compound & symmetry & system & method & remark & result \\
\hline
Pbcn MgTe2O5(110) on P63/mmc WSe2(0001) & - & - & r²SCAN+rVV10 & - & ideal work of separation (W$_{sep}$) 0.273 J/m²; shortest distance across the interface 3.11 Å; interfacial dipole shift 0.307 eV \\
V$_3$Sn(100) (Pm$\bar{3}$n)/Ni$_3$Ge(100) (Pm$\bar{3}$m) junction & - & - & r²SCAN+rVV10 & - & ideal work of separation (W$_{sep}$) 5.00 J/m²; shortest distance across the interface 2.19 Å; contact potential difference V$_{CPD}$ -1.34 eV \\
F-43m GaP(110) on P63/mmc Na3Sb(10-10) & - & - & r²SCAN+rVV10 with HSE06 band edges & - & ΔE$_v$ (GaP relative to Na$_3$Sb) -0.860 eV; ΔE$_c$ (GaP relative to Na$_3$Sb) 0.465 eV \\
Fm-3m Au(111) on R-3c AlF3(0001), fit 4 & - & - & r²SCAN+rVV10 & this method failed a lab check: work of separation & ideal work of separation (W$_{sep}$) 0.211 J/m² \\
Mo$_2$GaC(0001) (P6$_3$/mmc)/K$_2$PtS$_2$(011) (Immm) junction & - & - & r²SCAN+rVV10 & - & shortest distance across the interface 2.43 Å; interfacial dipole shift 3.21 eV \\
Hf3NiC & Cmcm & (011) surface, no spin & DFT (r2SCAN) & - & workfunction 3.85 eV \\
Fm-3m Al(111) on I4/mmm Na2HgO2(001) & - & - & r²SCAN+rVV10 & - & shortest distance across the interface 1.79 Å; interfacial dipole shift 1.51 eV \\
N1 Ti4 & Cmmm, No. 65 & - & DFT (r2SCAN) & - & calculated band gap 0.00 eV \\
HfO$_2$(010) (Pbca)/CaZnF$_4$(001) (I4$_1$/a) junction & - & - & r²SCAN+rVV10 & - & ideal work of separation (W$_{sep}$) 2.51 J/m²; shortest distance across the interface 1.94 Å; interfacial dipole shift 0.0200 eV \\
Ga$_2$O$_3$(0001) (R$\bar{3}$c)/SnTe(111) (Fm$\bar{3}$m) heterojunction & - & - & r²SCAN+rVV10 with HSE06 band edges & - & ΔE$_v$ (Ga$_2$O$_3$ relative to SnTe) -4.33 eV; ΔE$_c$ (Ga$_2$O$_3$ relative to SnTe) 0.0532 eV \\
bilayer with WS$_2$ on top of TiNBr & - & - & r²SCAN+rVV10 & - & E$_b$ 13.7 meV Å⁻²; interlayer spacing 3.49 Å; dipole-induced potential step at the interface 0.0413 eV \\
CaZnF$_4$(112) (I4$_1$/a)/CdS(11$\bar{2}$0) (P6$_3$mc) junction & - & - & r²SCAN+rVV10 & - & ideal work of separation (W$_{sep}$) 0.683 J/m²; shortest distance across the interface 2.22 Å; interfacial dipole shift -0.140 eV \\
Ag(111) (Fm$\bar{3}$m) on top of KAgO(101) (I4/mmm) & - & - & r²SCAN+rVV10 with HSE06 band edges & this method failed a lab check: a barrier's change between two metals on one substrate & electron injection barrier 0.870 eV; hole injection barrier 2.09 eV \\
R-3m CsICl2(01-12) on I-42d CuGaSe2(101) & - & - & r²SCAN+rVV10 with HSE06 band edges & - & ΔE$_v$ (CsICl$_2$ relative to CuGaSe$_2$) -0.953 eV; ΔE$_c$ (CsICl$_2$ relative to CuGaSe$_2$) 0.889 eV \\
film of Cu(111) on bismite-type Bi$_2$O$_3$($\bar{1}$01) & - & - & r²SCAN+rVV10 & - & interfacial separation 1.76 Å \\
ZnSe(111)B (F$\bar{4}$3m)/La$_2$O$_3$(0001) (P$\bar{3}$m1) heterojunction, coincidence cell 2 & - & - & r²SCAN+rVV10 with HSE06 band edges & - & ΔE$_v$ (ZnSe relative to La$_2$O$_3$) 0.988 eV; ΔE$_c$ (ZnSe relative to La$_2$O$_3$) -1.94 eV \\
Pt(110) (Fm$\bar{3}$m) on top of Bi$_2$MgO$_6$(110) (P4$_2$/mnm) & - & - & r²SCAN+rVV10 with HSE06 band edges & this method failed a lab check: a barrier's change between two metals on one substrate & electron injection barrier -0.899 eV; hole injection barrier 1.97 eV \\
ZnF$_2$(100) (P4$_2$/mnm)/LaP(100) (Fm$\bar{3}$m) heterojunction & - & - & r²SCAN+rVV10 with HSE06 band edges & - & ΔE$_v$ (ZnF$_2$ relative to LaP) -4.85 eV; ΔE$_c$ (ZnF$_2$ relative to LaP) 1.23 eV \\
TaB$_2$(10$\bar{1}$1) (P6/mmm)/Al(100) (Fm$\bar{3}$m) junction & - & - & r²SCAN+rVV10 & - & ideal work of separation (W$_{sep}$) 2.31 J/m²; shortest distance across the interface 2.17 Å; contact potential difference V$_{CPD}$ 0.163 eV \\
monolayer BiOBr on ZrC(100) & - & - & r²SCAN+rVV10 & - & energy per unit area to separate the interface into unrelaxed slabs 0.388 J/m²; interfacial spacing 3.23 Å; WF of the contact 3.94 eV; shift of the vacuum level caused by the 2D overlayer 0.427 eV \\
Ir$_3$Zr gate electrode on Al$_2$O$_3$ & - & - & DFT (r2SCAN) & a learned potential made the glass; this method failed a lab check: effective work function on HfO₂ & Φ$_m$,eff 4.34 eV \\
Nb$_{0.7}$Hf$_{0.3}$O$_{2.35}$/4H-SiC stack & - & - & dielectric-dependent PBE0 & a learned potential made the glass & calculated energy gap of the insulator 5.54 eV \\
BaPd(111) (Cmcm)/TlAgTe(100) (Pnma) junction & - & - & r²SCAN+rVV10 & this method failed a lab check: work of separation & ideal work of separation (W$_{sep}$) 1.04 J/m² \\
In(001) (I4/mmm)/Bi$_4$Si$_3$O$_{12}$(100) (I$\bar{4}$3d) junction & - & - & r²SCAN+rVV10 & - & shortest distance across the interface 2.13 Å; interfacial dipole shift -0.437 eV \\
Re(10$\bar{1}$0) (P6$_3$/mmc) on top of GeSe(100) (Pnma) & - & - & r²SCAN+rVV10 with HSE06 band edges & this method failed a lab check: a barrier's change between two metals on one substrate & electron injection barrier 0.462 eV; hole injection barrier 0.870 eV \\
I4/mmm Ca4Sb2O(001) on Fm-3m PbTe(100) & - & - & r²SCAN+rVV10 & - & ideal work of separation (W$_{sep}$) 0.935 J/m²; shortest distance across the interface 3.06 Å; interfacial dipole shift -0.800 eV \\
Mo(110) (Im$\bar{3}$m) on top of NdRhO$_3$(100) (Pnma) & - & - & r²SCAN+rVV10 with HSE06 band edges & this method failed a lab check: a barrier's change between two metals on one substrate; 4f levels left out & electron injection barrier 0.919 eV; hole injection barrier 1.34 eV \\
Fm-3m Rh(111) on R-3m KNdTe2(0001) & - & - & r²SCAN+rVV10 with HSE06 band edges & this method failed a lab check: a barrier's change between two metals on one substrate; 4f levels left out & electron injection barrier 1.76 eV; hole injection barrier -0.174 eV \\
BaHfN$_2$(001) (P4/nmm)/Sr$_2$Nb$_2$O$_7$(010) (Cmc2$_1$) junction & - & - & r²SCAN+rVV10 & - & ideal work of separation (W$_{sep}$) 0.647 J/m²; shortest distance across the interface 2.61 Å; interfacial dipole shift -1.76 eV \\
Cu(110) (Fm$\bar{3}$m) on top of CsGeI$_3$(11$\bar{2}$0) (R3m), coincidence cell 2 & - & - & r²SCAN+rVV10 with HSE06 band edges & this method failed a lab check: a barrier's change between two metals on one substrate & electron injection barrier 1.33 eV; hole injection barrier -0.261 eV \\
CuTe(001) (Pmmn) on top of Te$_2$O$_5$(10$\bar{1}$) (P2$_1$), coincidence cell 2 & - & - & r²SCAN+rVV10 with HSE06 band edges & this method failed a lab check: a barrier's change between two metals on one substrate & electron injection barrier 0.288 eV; hole injection barrier 3.05 eV \\
NbAu$_2$(10$\bar{1}$0) (P6/mmm)/PtS(112) (P4$_2$/mmc) junction & - & - & r²SCAN+rVV10 & this method failed a lab check: work of separation & ideal work of separation (W$_{sep}$) 3.39 J/m² \\